Computed values

LaAg2 in Imma, (110) surface, 8.0 Å film / GGA-PBEsol / nearest-neighbor distance averaged over all atoms 2.865 angstrom / slab thickness d between the centres of the outermost atoms 7.131 angstrom / smallest interatomic separation 2.751 angstrom
trigonal Sn2Si6C7Ge in P3m1, trigonal, neutral Si vacancy (site 1 of 6), 48-atom cell / AM05 / density of electronic states g(E) within roughly 0.4 eV on either side of the Fermi level 0.191 states/eV per atom